Computed values

When Nb/N co-substituted polar orthorhombic ZrO2, Nb at 3.12% of the cation sublattice and N at 1.56% of the anion sublattice (unstressed, disorder represented by a single Zr31NbO63N quasirandom cell) is calculated with r²SCAN+rVV10, the Z*(Nb), mean is 6.07 e, the Z*(Zr), mean is 5.39 e, the Z*(O), mean is -2.70 e and the Z*(N), mean is -3.26 e.

We ran r²SCAN+rVV10 on tetragonal P42/nmc Hf0.5Zr0.5O2 co-doped with Nb on 12.5% of cation sites and N on 6.25% of anion sites (unstressed, disorder represented by a single Hf14Zr14Nb4O60N4 quasirandom cell) and found that its Z*(Nb), mean is 5.88 e, its Z*(Hf), mean is 5.42 e, its Z*(Zr), mean is 5.43 e, its Z*(O), mean is -2.71 e and its Z*(N), mean is -3.16 e.